When CHCHCCHO(a) → CHCHCCO(a) + H(a) on the Rh(100) facet is calculated with optB88-vdW//rev-vdW-DF2 (remark: the same calculation in rev-vdW-DF2 missed its lab check), the activation barrier from the adsorbed reactant is 0.80 eV.

When Hf0.5Zr0.5O2 in the tetragonal P42/nmc structure with Ca replacing 6.25% of the cations, charge-balanced by vacancies on 3.12% of the O sites (clamped to the polar phase's (001) plane at 0% biaxial strain, in its own lowest orientation, one quasi-random Hf15Zr15Ca2O62 cell) is calculated with HSE06 on r²SCAN+rVV10 geometries (remark: not checked against measurements; the tetragonal cell is distorted, and is tetragonal only on average), the highest filled level relative to the polar Pca21 film's (aligned at the anions) is -0.03 eV and the lowest empty level relative to the polar Pca21 film's (aligned at the anions) is 0.50 eV.